{"formula": "V2TiMoS8", "sg": "Pmm2, no. 25", "case": "Pb_V (site 2 of 2), site fraction 1/4", "xc": "HSE06+D3(BJ)", "mean density of states in a window of roughly ±0.4 eV centred on E_F [states/eV per atom]": 0.230, "spin polarization near the Fermi level [%]": 24.50, "M_tot per cell [μB]": 2.608, "maximum atom-resolved spin moment [μB]": 1.152}
{"formula": "Rh3Pt13", "sg": "Amm2, no. 38", "case": "neutral V_Rh (next to 11 Pt and 1 Rh), 32-atom supercell", "xc": "vdW-DF", "mean density of states in a window of roughly ±0.4 eV centred on E_F [states/eV per atom]": 1.556}